Q: What does rVV10 give for C4H5NO4Se (P-1) (+2.4% uniaxial deformation along [010], cell otherwise fixed)?
A: The strain energy E_s is 0.386 meV atom⁻¹ and the uniaxial stress σ (positive in tension) is 0.452 GPa.